formula & symmetry & functional & enthalpy of mixing ΔH_mix from the P-4m2 end members CsLi2Br3 and CsLi2Cl3 [meV per atom] \\
\hline
Cs2Li4Br5Cl & I-42m & LDA & -4.022 \\